Calculated properties

At the hybrid DFT (HSE06) level, a neutral Os-on-Ge antisite (next to 6 Os and 3 Sc) in ScOsGe (space group P-62m) (27-atom cell) shows a N(E) within ~0.4 eV of E_F of 0.290 states/eV per atom.

According to HISS, a neutral Co vacancy (9-fold site) in Sc3Co2In4 (space group P-6) (27-atom cell) has a N(E) within ~0.4 eV of E_F of 0.258 states/eV per atom, a degree of spin polarisation around E_F of 7.91 %, a total spin moment per cell of 1.455 Bohr magnetons and a largest single-site spin moment (m_max) of 1.425 Bohr magnetons.

According to DFT (r2SCAN), tetragonal SrFe2P4 (space group I4/mmm) has a N(E) within ~0.4 eV of E_F of 0.529 states/eV per atom.

At the DFT-PBEsol level, A15 V3Sn shows a N(E) within ~0.4 eV of E_F of 1.373 states/eV per atom.

According to r2SCAN-L, substitutional Y on the La site (Y_La) in hexagonal LaIr2Al3 (space group P6/mmm) (1-in-6 replacement) has a N(E) within ~0.4 eV of E_F of 0.556 states/eV per atom.

According to MS0, Ni4AgAl5 (space group P4/mmm) has a N(E) within ~0.4 eV of E_F of 0.344 states/eV per atom.

According to hybrid DFT (HSE06), Cr substituting for Mo (site 1 of 2) in delta-MoN (space group P63mc) (1 in 16) has a N(E) within ~0.4 eV of E_F of 0.269 states/eV per atom.

According to v2-sregTM, tetragonal ZrNi5Si (space group P4/mmm) has a N(E) within ~0.4 eV of E_F of 0.340 states/eV per atom.

According to vdW-DF2, substitutional Y on the Hf site (Y_Hf) (site 3 of 3) in tetragonal Hf5TiC6 (space group P4/mmm) (1-in-20 replacement) has a N(E) within ~0.4 eV of E_F of 0.166 states/eV per atom.

According to hybrid DFT (HSE06), orthorhombic Sr2Ni3 (space group Cmce) has a N(E) within ~0.4 eV of E_F of 0.382 states/eV per atom.

According to DFT-PBEsol, a neutral Rh self-interstitial (Rh_i) in trigonal SrRhCoO6 (space group P312) (27-atom simulation cell) has a N(E) within ~0.4 eV of E_F of 0.631 states/eV per atom, a degree of spin polarisation around E_F of -13.47 %, a total spin moment per cell of 2.501 Bohr magnetons and a largest single-site spin moment (m_max) of 0.418 Bohr magnetons.

At the hybrid DFT (HSE06) level, a neutral missing Rh atom (Va_Rh) in hexagonal VRh3 (space group P63/mmc) (24-atom simulation cell) shows a N(E) within ~0.4 eV of E_F of 0.577 states/eV per atom.

According to hybrid DFT (HSE06), orthorhombic Au3Sb (space group Pmmn) has a N(E) within ~0.4 eV of E_F of 0.279 states/eV per atom.

At the DFT-PBEsol level, substitutional Al on the Si site (Al_Si) in orthorhombic Ba2PtSi (space group Amm2) (1-in-8 replacement) shows a N(E) within ~0.4 eV of E_F of 0.677 states/eV per atom.

At the DFT-PBEsol level, CsGaP (space group Immm) shows a N(E) within ~0.4 eV of E_F of 0.226 states/eV per atom.

According to DFT-PBEsol, Ta3GaC2 (space group P63/mmc) has a N(E) within ~0.4 eV of E_F of 0.222 states/eV per atom.